## amorphous In-Zn oxide (In:Zn = 1:3), Zn atom (neighbours O at 2.00, 2.01 and 2.02 Å; H at 1.67 Å; nearest metal Zn at 2.80 Å; 1.67 Å from the defect) at interstitial H (charge -1; as H on metal; nearest metals Zn at 1.7 Å, Zn at 1.7 Å, Zn at 2.5 Å, Zn at 2.7 Å and Zn at 2.8 Å)
HSE06 on r2SCAN geometries results
remark: such values missed their lab check; a learned potential made the glass; usually not the lowest form at this charge
quadrupole coupling C_Q of ⁶⁷Zn: -16.8 MHz
field-gradient asymmetry η: 0.47

## a-InGaZnO4, Zn atom (neighbours O at 1.96, 1.98, 2.06, 2.16 and 2.27 Å; nearest metal Ga at 2.95 Å; 2.64 Å from the defect) at interstitial H (charge +1; as a hydroxyl; nearest metals Ga at 2.3 Å, Zn at 2.6 Å, In at 2.8 Å, In at 2.9 Å and In at 3.0 Å)
DFT (r2SCAN) results
remark: such values missed their lab check; a learned potential made the glass; includes a lasting rearrangement of the glass
quadrupole coupling C_Q of ⁶⁷Zn: -19.7 MHz
field-gradient asymmetry η: 0.74

## amorphous InGaZnO_x (In/Ga/Zn molar ratio 1/3/6), Zn atom (bonded to 4 O; 3.80 Å from the defect) at an O vacancy holding one H (charge +1; as H on metal; the missing O was bonded to 1 In and 2 Zn; nearest metals Zn at 1.9 Å, In at 2.1 Å, Zn at 2.4 Å, Zn at 3.0 Å and Zn at 3.0 Å)
DFT (r2SCAN) results
remark: such values missed their lab check; a learned potential made the glass
quadrupole coupling C_Q of ⁶⁷Zn: 14.7 MHz
field-gradient asymmetry η: 0.88

## amorphous InGaZnO_x (In/Ga/Zn molar ratio 2/2/1), Zn atom (bonded to 5 O at 1.89 to 2.37 Å), defect-free, melt-quenched sample 7
DFT (r2SCAN) results
remark: such values missed their lab check; a learned potential made the glass; the sign means little, as η is near 1
quadrupole coupling C_Q of ⁶⁷Zn: -25.7 MHz
field-gradient asymmetry η: 0.99

## amorphous InGaZnO_x (In/Ga/Zn molar ratio 5/1/6), Zn atom (bonded to 4 O; 2.89 Å from the defect) at interstitial H (charge -1; as a hydroxyl; nearest metals Zn at 2.4 Å, Zn at 2.5 Å, In at 2.7 Å, Zn at 2.9 Å and Zn at 3.3 Å)
DFT (r2SCAN) results
remark: such values missed their lab check; a learned potential made the glass; it may ionize in a larger cell; metals trap two of the electrons, and in HSE06 such forms are almost never as stable as charge +1
quadrupole coupling C_Q of ⁶⁷Zn: 10.5 MHz
field-gradient asymmetry η: 0.87

## amorphous In-Zn oxide (In:Zn = 1:5), Zn atom (bonded to 4 O; 3.49 Å from the defect) at an O vacancy holding two H (charge +2; as one H on metal and a hydroxyl; the missing O was bonded to 1 In and 3 Zn; nearest metals Zn at 1.9 Å, Zn at 2.2 Å, In at 2.3 Å, Zn at 2.8 Å and Zn at 3.1 Å)
DFT (r2SCAN) results
remark: such values missed their lab check; a learned potential made the glass
quadrupole coupling C_Q of ⁶⁷Zn: 13.6 MHz
field-gradient asymmetry η: 0.53

## amorphous In-Ga-Zn oxide (In:Ga:Zn = 2:1:1), Zn atom (bonded to 4 O; to 5 O without the defect; 3.20 Å from the defect) at interstitial H (charge -1; as H on metal; nearest metals Zn at 1.6 Å, Zn at 1.7 Å, In at 2.6 Å, Ga at 2.9 Å and Zn at 3.2 Å)
LAK on r2SCAN geometries results
remark: such values missed their lab check; a learned potential made the glass; usually not the lowest form at this charge; includes a lasting rearrangement of the glass
quadrupole coupling C_Q of ⁶⁷Zn: 28.4 MHz

## amorphous In-Ga-Zn oxide (In:Ga:Zn = 4:2:3), Zn atom (bonded to 4 O; 3.16 Å from the defect) at an O vacancy (charge 0; the missing O was bonded to 3 In; nearest metals In at 1.6 Å, In at 2.0 Å, In at 2.2 Å, Ga at 3.0 Å and Zn at 3.2 Å)
LAK on r2SCAN geometries results
remark: such values missed their lab check; a learned potential made the glass
quadrupole coupling C_Q of ⁶⁷Zn: 24.6 MHz

## amorphous InGaZnO_x (In/Ga/Zn molar ratio 1/1/4), Zn atom (bonded to 4 O; 3.60 Å from the defect) at an O vacancy holding one H (charge -1; as H on metal; the missing O was bonded to 4 Zn; nearest metals Zn at 1.1 Å, Zn at 1.6 Å, Zn at 2.2 Å, Zn at 3.2 Å and Zn at 3.3 Å)
DFT (r2SCAN) results
remark: such values missed their lab check; a learned potential made the glass; metals trap two of the electrons, and in HSE06 such forms are almost never as stable as charge +1; includes a lasting rearrangement of the glass; the sign means little, as η is near 1
quadrupole coupling C_Q of ⁶⁷Zn: 27.7 MHz
field-gradient asymmetry η: 0.95

## amorphous ternary oxide containing indium and zinc in a mole ratio of 1 to 1, Zn atom (bonded to 4 O at 1.91 to 2.07 Å) (the higher in coupling of 2 such), defect-free, melt-quenched sample 4
LAK on r2SCAN geometries results
remark: such values missed their lab check; a learned potential made the glass
quadrupole coupling C_Q of ⁶⁷Zn: 20.9 MHz

## amorphous In-Ga-Zn oxide (In:Ga:Zn = 5:1:3), Zn atom (bonded to 4 O at 1.93 to 2.03 Å), defect-free, quenched sample 4
LAK on r2SCAN geometries results
remark: such values missed their lab check; a learned potential made the glass
quadrupole coupling C_Q of ⁶⁷Zn: 22.3 MHz

## amorphous Ga-Zn oxide (Ga:Zn = 1:5), Zn atom (bonded to 4 O; 2.49 Å from the defect) at an O vacancy holding two H (charge +2; as one H on metal and a hydroxyl; the missing O was bonded to 4 Zn; nearest metals Zn at 2.1 Å, Zn at 2.2 Å, Zn at 2.3 Å, Zn at 2.8 Å and Zn at 3.7 Å)
DFT (r2SCAN) results
remark: such values missed their lab check; a learned potential made the glass
quadrupole coupling C_Q of ⁶⁷Zn: -15.4 MHz
field-gradient asymmetry η: 0.84

## amorphous Ga-Zn oxide (Ga:Zn = 1:2), Zn atom (with a share of the trapped electrons; neighbours O at 1.95 and 2.09 Å; nearest metal Ga at 2.49 Å; 1.45 Å from the defect) at an O vacancy (charge 0; the missing O was bonded to 1 Ga and 2 Zn; nearest metals Zn at 1.4 Å, Ga at 1.5 Å, Zn at 2.2 Å, Ga at 3.2 Å and Ga at 3.5 Å)
HSE06 on r2SCAN geometries results
remark: such values missed their lab check; a learned potential made the glass
quadrupole coupling C_Q of ⁶⁷Zn: 38.3 MHz
field-gradient asymmetry η: 0.66

## amorphous ternary oxide containing gallium and zinc in a mole ratio of 1 to 1, Zn atom (bonded to 5 O at 1.99 to 2.35 Å), defect-free, melt-quenched sample 1
HSE06 on r2SCAN geometries results
remark: such values missed their lab check; a learned potential made the glass
quadrupole coupling C_Q of ⁶⁷Zn: -15.3 MHz